First-principles data

crystal; space group; functional; result
orthorhombic Mg₂(SeO₃)F₂; No. 62; r2SCAN shifted to the HSE06 gap; "refractive index n along [100] at λ = 589 nm 1.71; real part of the refractive index for E ∥ b at 589 nm 1.72; n (E ∥ c, λ = 589 nm) 1.62"
orthorhombic NbV₅Ru₆; No. 65; r2SCAN meta-GGA; "free-carrier plasma frequency 4.46 eV; root mean square (RMS) electron velocity on the Fermi surface 3.22 ×10⁵ m/s; product of electrical resistivity ρ and carrier mean free path λ 9.34 ×10⁻¹⁶ Ω m²; smallest intraband plasma frequency 4.21 eV; largest principal value of ω_p 4.68 eV; ρλ product along the best axis 8.46 ×10⁻¹⁶ Ω m²"
tetragonal LaAcO₂Te; No. 107; r2SCAN meta-GGA; bulk modulus B_0 68 GPa
monoclinic MgPdAu; No. 8; r2SCAN meta-GGA; "Pd 4d partial density of states at the Fermi level per eV per Pd atom 0.13; Au 5d partial density of states at the Fermi level per eV per Au atom 0.052"
hexagonal Zr₆Bi₂Sb; No. 189; r2SCAN meta-GGA; DOS(E_F) (with SOC) 0.87 per eV per atom
orthorhombic La₃CrS₆; No. 58; r2SCAN meta-GGA; "mean Bader charge on lanthanum atoms 1.91 e; mean Bader charge on chromium atoms 1.42 e; mean Bader charge on sulfur atoms -1.19 e"
orthorhombic Y₂ScAl₂; No. 71; r2SCAN meta-GGA; "imaginary part of the dielectric constant due to interband transitions at 0.5 eV 56; imaginary part of the dielectric constant due to interband transitions at 0.75 eV 39; imaginary part of the dielectric constant due to interband transitions at 1 eV 32; imaginary part of the dielectric constant due to interband transitions at 1.25 eV 29; imaginary part of the dielectric constant due to interband transitions at 1.5 eV 21; imaginary part of the dielectric constant due to interband transitions at 2 eV 13"
Sr2Cu4SnAs3; P-4m2; r2SCAN meta-GGA; DOS(E_F) (with SOC) 0.32 per eV per atom
rhombohedral Sc₄Ni₂Cu; No. 166; r2SCAN meta-GGA; bulk modulus B_0 89 GPa
monoclinic Cs₂KVI₆; No. 12; r2SCAN+U+rVV10; calculated E_gap 1.1 eV
Ag2PbBiF8; P-1; r2SCAN meta-GGA; "Bi NQCC (absolute value) 134 MHz; highest nuclear quadrupole resonance frequency of bismuth 22.1 MHz"
orthorhombic Pd₈Sn₂Sb; No. 71; r2SCAN meta-GGA; "450 nm reflectance 51 %; 550 nm reflectance 60 %; 633 nm reflectance 62 %; 650 nm reflectance 62 %"
orthorhombic CsCuMgF₆; No. 74; r2SCAN meta-GGA; "cesium 5p occupation number per atom 6.0; normalized first moment of the occupied Cs 5p projected density of states about the VBM -4.55 eV; copper 3d occupation number per atom 8.7; normalized first moment of the occupied Cu 3d projected density of states about the VBM -3.29 eV; fluorine 2p occupation number per atom 5.7; normalized first moment of the occupied F 2p projected density of states about the VBM -1.82 eV"
monoclinic IrPt₅Zn₆; No. 10; r2SCAN meta-GGA; "450 nm reflectance 51 %; 550 nm reflectance 57 %; 633 nm reflectance 60 %; 650 nm reflectance 61 %"
monoclinic C₄H₁₀N₈O₈; No. 14; r2SCAN+rVV10; "average QTAIM atomic volume of C 6.8 Å^3; average QTAIM atomic volume of H 4.0 Å^3; average QTAIM atomic volume of O 15.4 Å^3; average QTAIM atomic volume of N 8.8 Å^3"
hexagonal FrKTe₂; No. 189; r2SCAN+rVV10; volume per atom 50 Å^3/atom